{"compound": "monoclinic Sn2Au2PtSb2", "space_group": "C2/m, monoclinic", "method": "r2SCAN", "first-neighbor distance r(Pt–Sb) [Å]": 2.71, "first-neighbor distance r(Au–Sb) [Å]": 2.73, "first-neighbor distance r(Pt–Sn) [Å]": 2.76}